DFT results

r²SCAN predicts that Mo substituting for In in In2Si2O7 (C2/m) (1 in 6) has a total magnetic moment per cell of 3 μ_B. DD-r²SCANH gives a neutral Zn vacancy in ZnTe (R-3m) (28-atom cell) (remark: doubtful) a total magnetic moment per cell of 2 μ_B. TASK gives Cl substituting for S (next to 3 Mg and 1 Zn) in MgZn2S3 (P63mc) (16.7% Cl) (remark: doubtful: the k-mesh, or the interpolation on it, may be too coarse) a total magnetic moment per cell of 1 μ_B and a maximum local spin moment of 0.095 μ_B. PBEsol+SOC gives $\mathrm{Li_{i}}$ (q = 0) in rubidium chlorochromate (RbCrO$_3$Cl) (P2$_1$/c, no. 14) (24-atom cell) a total magnetic moment per cell of 0.999 μ_B, a maximum local spin moment of 0.433 μ_B and a largest orbital moment magnitude on any atom of 0.010 μ_B. GGA-PBEsol predicts that $\mathrm{Fe_{Te}}$ in alpha-tellurium dioxide (P4$_1$2$_1$2, no. 92) (1 in 16) has a total magnetic moment per cell of 4 μ_B and a maximum local spin moment of 2.779 μ_B. r²SCAN gives $\mathrm{P_{S}}$ (site 1 of 3) in Ba$_2$TeS$_4$ (P2$_1$/m, no. 11) (1 in 16) a total magnetic moment per cell of 1 μ_B and a maximum local spin moment of 0.338 μ_B. HSE predicts that $\mathrm{La_{Sr}}$ in SrMgSe$_2$ (R$\bar{3}$m, no. 166) (1 in 7) (remark: doubtful) has a total magnetic moment per cell of 0.250 μ_B and a maximum local spin moment of 0.064 μ_B. r²SCAN gives $\mathrm{Cu_{Pd}}$ in PbPdF$_4$ (I4/mcm, no. 140) (1 in 4) a total magnetic moment per cell of 1 μ_B and a maximum local spin moment of 0.761 μ_B.